Computed values

| crystal | symmetry | case | theory | remark | substitution energy [eV] |
|---|---|---|---|---|---|
| Hg₃SeTe₂ | P3m1 | Sb substitutional on Te (SbTe) (site 3 of 4), 1-in-16 replacement | GGA-PBEsol | doubtful: it includes the strain energy of another functional's geometry | 0.77 |
| Ti₅Ge₂Bi | Fmmm | As substitutional on Ge (AsGe), 1-in-8 replacement | r2SCAN+SOC | doubtful: it includes the strain energy of another functional's geometry | -0.81 |
| Ta₄WSe₁₀ | - | Nb substitutional on Ta (NbTa) (site 4 of 4) in a sheet, 1-in-8 replacement | GGA-PBEsol | - | -0.15 |
| CsCl-type CoSi | - | Re substitutional on Co (ReCo), 1-in-16 replacement | OFR2 | doubtful: it includes the strain energy of another functional's geometry | 0.71 |
| B4 ZnO | - | H substitutional on O (HO), 1-in-24 replacement | r2SCAN+D3(BJ) | - | 4.70 |
| Ti₂ZnN | P6₃/mmc | Au substitutional on Ti (AuTi), 1-in-16 replacement | r2SCAN meta-GGA | - | 2.53 |
| Sr₃GeO | Imma | Si substitutional on Ge (SiGe), 1-in-8 replacement | SCAN+rVV10 | doubtful: it includes the strain energy of another functional's geometry | 0.48 |
| antiperovskite Sr3SnO | Pm-3m | P substituting for O, 1 in 7 | HSE06 hybrid DFT | - | 4.77 |
| BaCu₄As₂ | R3̄m | Sn substitutional on As (SnAs), 1-in-8 replacement | HSE06 hybrid DFT | - | 1.16 |
| orthorhombic CsKSb3 | Fmmm | rubidium dopant on a potassium site, sublattice concentration 1/6 | rev-vdW-DF2 | doubtful: it includes the strain energy of another functional's geometry | -0.02 |
| Ta₃Ni | Pm3̄n | Sc substitutional on Ta (ScTa), 1-in-24 replacement | BEEF-vdW | - | 0.10 |
| TaIrSi | Pnma | Ti substitutional on Ta (TiTa), 1-in-8 replacement | PET-MAD-S 1.6 (machine-learned potential) | - | -0.72 |
| HfCoNiSi₃ | R3m | Al substitutional on Ni (AlNi), 1-in-4 replacement | OFR2 | doubtful: it includes the strain energy of another functional's geometry | 1.21 |
| Bi₃Se₄ | R3̄m | Zr substitutional on Bi (ZrBi) (site 2 of 2), 1-in-12 replacement | r2SCAN+D3(BJ) | - | -1.84 |
| SnHgS2 | P3m1 | Bi substituting for S (site 1 of 2), 1 in 18 | r2SCAN+rVV10 | doubtful | 2.18 |
| ilmenite-type MgSiO₃ | - | Ga substitutional on Mg (GaMg), 1-in-14 replacement | HSE06 hybrid DFT | - | 5.23 |
| Ti₂Si₃ | Fmmm | Sc substitutional on Ti (ScTi) (11-fold site), 1-in-12 replacement | GGA-PBEsol | - | -0.22 |
| hexagonal GaS | - | Sb substitutional on S (SbS), 1-in-16 replacement | r2SCAN+D3(BJ) | - | 3.00 |
| ScSbTe | I4/mmm | Br substitutional on Te (BrTe), 1-in-10 replacement | DFT-LDA | doubtful: it includes the strain energy of another functional's geometry | -1.04 |
| HfFe₆Ge₄Si₂ | P6/mmm | Zn substitutional on Fe (ZnFe), 1-in-18 replacement | r2SCAN meta-GGA | doubtful: this method may have relaxed the cell to another structure than the given one | 0.91 |
| Ca₄Bi₆O₁₃ | Pm | Na substitutional on Ca (NaCa), 1-in-8 replacement | r2SCAN meta-GGA | - | 4.50 |
| La₄GePTe₂ | P2/m | S substitutional on P (SP), 1-in-4 replacement | DFT-LDA | doubtful: it includes the strain energy of another functional's geometry | -1.37 |
| InGaS₃ | P6₁ | Ir substitutional on In (IrIn), 1-in-6 replacement | r2SCAN meta-GGA | - | 2.34 |
| CrMn₂AuN | P2 | Sb substitutional on Au (SbAu), 1-in-6 replacement | GGA-PBEsol | doubtful | 0.29 |
| Ga₅P₃Se₃ | Pm | Cl substitutional on Se (ClSe) (3-fold site), 1-in-9 replacement | HSE06 hybrid DFT | doubtful: it includes the strain energy of another functional's geometry | 1.39 |
| In₃GaAs₂Sb₂ | Pmm2 | Te substitutional on Sb (TeSb), 1-in-8 replacement | HSE06 hybrid DFT | doubtful: it includes the strain energy of another functional's geometry | 0.06 |
| Ti₄Mo₂Ge₅ | C2/c | Al substitutional on Ge (AlGe) (next to 2 Ge, 4 Mo and 5 Ti), 1-in-20 replacement | GGA-PBEsol | - | 0.35 |
| AlB₂PAs₂ | Imm2 | Si substitutional on As (SiAs), 1-in-18 replacement | HSE06 hybrid DFT | - | 1.39 |
| Nb2Zn3Ga | R-3m | Zr substituting for Nb, 1 in 8 | GGA-PBEsol | - | -0.42 |
| MoCoGa | F4̄3m | Re substitutional on Mo (ReMo), 1-in-8 replacement | BLYP | doubtful: it includes the strain energy of another functional's geometry | 0.80 |
| Sr2SnO4 | P42/ncm | P substituting for O (site 1 of 3), 1 in 16 | GGA-PBEsol | - | 6.82 |
| La₂PtAl₆Si₄ | R3̄m | Ga substitutional on Si (GaSi) (site 1 of 2), 1-in-16 replacement | GGA-PBEsol | - | 0.17 |